α-cristobalite SiO2(101) with 4.9 single silanols per nm², band of the Hf-O stretch of O bonded to C and Hf (mixed with the skeletal bend at O bonded to C and Hf; rock of CH3 bonded to C; the higher in wavenumber of 2 such; one mode per cell) at the reacting site after the step O-H* + Hf(OEt)4 → O-Hf(OEt)3* + EtOH, 1.6 nm² cell by rev-vdW-DF2 (remark: not checked against measurements; the product may have lower forms) → IIR per cell (E ⊥ surface) 0.2 km/mol
clean silicon (100) surface with p(2×2) dimer buckling, band of the C-H stretch of CH bonded to two C and Hf (5 modes per cell) at the reacting site after the step HfCp(NMe2)3 → Hf(C5H5)(NMe2)2* + NMe2*, computational cell 1.2 nm² in area by DFT-PBEsol (remark: not checked against measurements; the product may have lower forms; rough, from few k-points) → in-plane infrared intensity Ix + Iy per cell 540 km/mol